Calculated properties

[PBEsol] monoclinic BeMn₄Se₂Te₃ (Cm, No. 8) (remark: not the ground state): density of states within about 0.2 eV of the Fermi energy = 0.412 states/eV per atom, spin polarisation in the vicinity of the Fermi level = -63.29 %, maximum local spin moment = 4.354 μB
[revTPSS] rock salt hafnium(IV) carbide, +1.5% strain along [110], no Poisson relaxation: density of states within about 0.2 eV of the Fermi energy = 0.143 states/eV per atom, strain energy per atom = 4.111 meV/atom, σ (uniaxial, tension positive) = 7.143 GPa
[N12] BaMnGa2Ge (P4/mmm), +1.2% biaxial strain in the (100) plane: density of states within about 0.2 eV of the Fermi energy = 0.437 states/eV per atom, strain energy per atom = 4.101 meV/atom, average in-plane stress (tensile positive) = 2.704 GPa
[PBEsol] orthorhombic Pt₅Au (Cmmm, No. 65): density of states within about 0.2 eV of the Fermi energy = 1.396 states/eV per atom
[rVV10] tetragonal LaV₂Si₂C (P4/mmm, No. 123): density of states within about 0.2 eV of the Fermi energy = 0.650 states/eV per atom
[LAK] hexagonal MoRh (P6̄m2, No. 187): density of states within about 0.2 eV of the Fermi energy = 0.953 states/eV per atom, average band velocity magnitude at EF = 4.723 10⁵ m/s
[vdW-DF3-opt2] tetragonal Co₂NiAl₃ (P4/mmm, No. 123): density of states within about 0.2 eV of the Fermi energy = 0.580 states/eV per atom
[MS0] tetragonal Cd₄SnS₅ (I4/mmm, No. 139), at 0.5 GPa: density of states within about 0.2 eV of the Fermi energy = 0.086 states/eV per atom
[LDA] orthorhombic BaCu₃O₄ (Cmmm, No. 65), uniaxially strained by +3% along [001]: density of states within about 0.2 eV of the Fermi energy = 0.402 states/eV per atom, maximum local spin moment = 0.000 μB
[HSE06] cubic Hf₂Ir₆C (Fm3̄m, No. 225): density of states within about 0.2 eV of the Fermi energy = 0.339 states/eV per atom
[LDA] tetragonal Fe₄Ag₅ (I4/mmm, No. 139): density of states within about 0.2 eV of the Fermi energy = 0.643 states/eV per atom, spin polarisation in the vicinity of the Fermi level = -46.04 %, maximum local spin moment = 2.547 μB
[MS2] orthorhombic CaAg₃Ga₂ (Cmmm, No. 65), +1% equibiaxial strain in (001): density of states within about 0.2 eV of the Fermi energy = 0.346 states/eV per atom
[PBEsol] In2NAs (P-4m2), -1.6% biaxial strain in the (001) plane: density of states within about 0.2 eV of the Fermi energy = 0.230 states/eV per atom, average band velocity magnitude at EF = 3.139 10⁵ m/s, strain energy per atom = 3.189 meV/atom, average in-plane stress (tensile positive) = -1.498 GPa
[LDA] tetragonal HfZn₃ (P4/mmm, No. 123): density of states within about 0.2 eV of the Fermi energy = 0.422 states/eV per atom
[HSE06] rhombohedral Mo₂Cr₃Fe (R3̄m, No. 166): density of states within about 0.2 eV of the Fermi energy = 0.698 states/eV per atom
[HSE06] orthorhombic Au₇Cu (Fmmm, No. 69): density of states within about 0.2 eV of the Fermi energy = 0.234 states/eV per atom
[PBEsol] cubic HfAuCoZn (F4̄3m, No. 216) (remark: not the ground state): density of states within about 0.2 eV of the Fermi energy = 0.719 states/eV per atom, average band velocity magnitude at EF = 3.933 10⁵ m/s, spin polarisation in the vicinity of the Fermi level = -21.23 %, elastic stiffness c11 = 146.7 GPa, elastic stiffness c12 = 165.2 GPa, elastic stiffness c44 = 52.08 GPa
[r2SCAN+rVV10] tetragonal ordered Mo₀.₂₅W₀.₇₅ (P4/mmm, No. 123): density of states within about 0.2 eV of the Fermi energy = 0.440 states/eV per atom, average band velocity magnitude at EF = 5.943 10⁵ m/s
[r2SCAN+D3(BJ)] gamma-TiCu (P4/nmm), -1.5% biaxial strain in the (110) plane: density of states within about 0.2 eV of the Fermi energy = 0.544 states/eV per atom, average band velocity magnitude at EF = 4.126 10⁵ m/s, strain energy per atom = 5.886 meV/atom, average in-plane stress (tensile positive) = -4.873 GPa
[M06-SX] cubic MgScPtAu (F4̄3m, No. 216), in the MgScPtCu lattice: density of states within about 0.2 eV of the Fermi energy = 0.342 states/eV per atom, average band velocity magnitude at EF = 10.64 10⁵ m/s
[PBEsol] cubic ordered Hf₀.₅Zr₀.₅Mn₂ (F4̄3m, No. 216), uniaxially strained by +0.5% along [110]: density of states within about 0.2 eV of the Fermi energy = 1.075 states/eV per atom, spin polarisation in the vicinity of the Fermi level = 37.02 %, maximum local spin moment = 0.824 μB, strain energy per atom = 0.160 meV/atom, σ (uniaxial, tension positive) = 0.753 GPa
[r2SCAN] Sn2PbSi (P3m1): density of states within about 0.2 eV of the Fermi energy = 0.177 states/eV per atom
[HISS+SOC] cubic TiTaMo₂ (F4̄3m, No. 216): density of states within about 0.2 eV of the Fermi energy = 0.922 states/eV per atom, average band velocity magnitude at EF = 5.838 10⁵ m/s
[LDA (VWN)] Mg3Sc2Os (P4/mmm): density of states within about 0.2 eV of the Fermi energy = 0.430 states/eV per atom
[HSE06] orthorhombic cobalt monophosphide: density of states within about 0.2 eV of the Fermi energy = 0.312 states/eV per atom
[HSE06] cubic ZrIrLiAl (F4̄3m, No. 216), in the ZrIrCuAl lattice: density of states within about 0.2 eV of the Fermi energy = 0.824 states/eV per atom, average band velocity magnitude at EF = 2.874 10⁵ m/s
[r2SCAN+rVV10] tetragonal LiNi₂P₂ (I4/mmm, No. 139), +4.5% (001) biaxial strain, out-of-plane dimension fixed: density of states within about 0.2 eV of the Fermi energy = 0.520 states/eV per atom
[HSE06] hexagonal MgSn (P6̄m2, No. 187): density of states within about 0.2 eV of the Fermi energy = 0.411 states/eV per atom
[rVV10] TaNb4Mo (Cmmm): density of states within about 0.2 eV of the Fermi energy = 1.308 states/eV per atom
[rSCAN] δ′-Ti2N (I41/amd), +1% biaxial strain in the (001) plane: density of states within about 0.2 eV of the Fermi energy = 0.443 states/eV per atom
[r2SCAN] trigonal Mg₂LaAs₂ (P3̄m1, No. 164): density of states within about 0.2 eV of the Fermi energy = 0.359 states/eV per atom, Hill-averaged shear modulus GH = 41.78 GPa, Hill-averaged Young's modulus = 103.7 GPa, elastic stiffness c11 = 116.7 GPa, elastic stiffness c12 = 41.45 GPa, elastic stiffness c13 = 42.99 GPa
[PBEsol+SOC] rhombohedral SrIrCuZn (R3m, No. 160): density of states within about 0.2 eV of the Fermi energy = 0.443 states/eV per atom